Calculated properties

monoclinic Cu2InAlO4 (space group P2/m); MS0; V/N: 11.8 A^3/atom
trigonal TiZrTaSe6 (space group P3m1), (0001) in-plane biaxial strain of +1.5%, no out-of-plane cell relaxation; r2SCAN-L; calculated band gap: 0.00 eV
BaAg2O2 (space group I41/amd); PBEsol; V/N: 18.0 A^3/atom
cubic Li4Cl3Br (space group Pm-3m), +1.2% isotropic strain within the (001) plane; HSE06; calculated Eg (direct): 7.194 eV; E_strained − E_unstrained: 0.842 meV per atom; mean in-plane stress σ∥ (positive = tensile): 0.615 GPa
cubic Ca2YAuO6 (space group Fm-3m); PBEsol; V/N: 13.5 A^3/atom
orthorhombic AuCuS (space group Cmcm); HSE06; calculated Eg (direct): 1.425 eV
tetragonal Li2SnGeS4 (space group I-42m); PBEsol; hole effective mass (harmonic mean over directions): 1.159 m_e
tetragonal CoGa2 (space group P4/mmm), -2% isotropic strain within the (110) plane; r2SCAN; density of states N(E) averaged over approximately EF ± 0.2 eV: 0.499 states/eV per atom; average Fermi velocity: 5.551 10⁵ m/s; free-carrier plasma energy averaged over all directions: 5.928 eV; mean ρ0 × λ over crystal directions: 9.417 10⁻¹⁶ Ω m²; E_strained − E_unstrained: 9.158 meV per atom; mean in-plane stress σ∥ (positive = tensile): -5.192 GPa
tetragonal BaCu2S2 (space group I41/amd); HSE06; calculated band gap: 2.78 eV; vs experiment: BaCu2S2 (phase not stated): band gap = 2.3 eV
tetragonal ScW2Si2 (space group P4/mbm); PET-MAD-S 1.6 (machine-learned potential); formation energy from the elements: -0.29 eV per atom
orthorhombic CdMg2Se2Te (space group Cmc21); PBEsol; average electron effective mass: 0.15 m_e
SrCuCl4 (space group I4/mcm); LDA+U (remark: not the ground state); maximum local spin moment: 0.533 μB
monoclinic CoWMo6 (space group C2/m); HSE06 (remark: not the ground state); calculated band gap: 0.00 eV
trigonal In2B4As3N3 (space group P3m1); r2SCAN+SOC; density of states N(E) averaged over approximately EF ± 0.4 eV: 0.132 states/eV per atom
orthorhombic Si4C3Ge (space group Pmm2), +2% isotropic strain within the (001) plane; LDA (remark: doubtful); E_strained − E_unstrained: 9.233 meV per atom
Ti2VC3 (space group P-3m1); RPA@r2SCAN; formation energy from the elements: -0.78 eV per atom